Computed values

Formula	Case	Functional	Remark	Result
clean TiN (100) facet	H2 adsorbed on a full inhibitor layer of 1-hexyne (bound by BuCCH → C6H9* + ½ H2; 5.6 per nm²), 1.78 nm² surface unit cell	rev-vdW-DF2//r2SCAN+rVV10	r2SCAN+rVV10 missed its lab check on layers' densities and losses	adsorption energy for molecular (undissociated) adsorption, negative if favourable -0.29 eV
amorphous SiO$_2$ surface with an OH density of 4.1 nm⁻²	(1,3-cyclohexadiene)(methylcyclopentadienyl)iridium adsorbed, 1.45 nm² supercell, gas pressure 10 Pa	transition-state theory on rev-vdW-DF2//r2SCAN+rVV10	not checked against measurements; one patch of a glass that a learned potential made; the slab has a lower form	log10 of the fractional coverage of physisorbed or chemisorbed intact molecules in equilibrium with the gas at 250 °C, not counting reactions -5.3
bare Cu(111)	reaction [C6H6N]* + Hf(OiPr)4 → OiPr* + [C6H6N]Hf(OiPr)3 (Hf(OiPr)4 = tetraisopropoxohafnium) at a full inhibitor layer of aniline (bound by aniline → C6H6N* + ½ H2; 5.4 per nm²), 1.48 nm² cell, gas at 10 Pa	transition-state theory on r2SCAN+rVV10	not checked against measurements; a surface atom is drawn up, over an unknown barrier; an inhibitor lifts off the surface, over an unknown barrier; an unconfirmed saddle; with estimated vibrations	log10 of the frequency factor for reaction of the adsorbed molecule in s⁻¹ at 250 °C 12.5; log10(k/s⁻¹) from the adsorbed state at 250 °C -7.9
bare (110) face of tungsten	SiH3(NSi2H6) adsorbed on a full inhibitor layer of butanethiol (bound by BuSH → C4H9S* + ½ H2; 6.1 per nm²), less one molecule per cell,, 1.48 nm² surface unit cell	rev-vdW-DF2//r2SCAN+rVV10	not checked against measurements; its electronic state is in doubt; the reference layer relaxed to a lower form	adsorption energy for molecular (undissociated) adsorption, negative if favourable -0.39 eV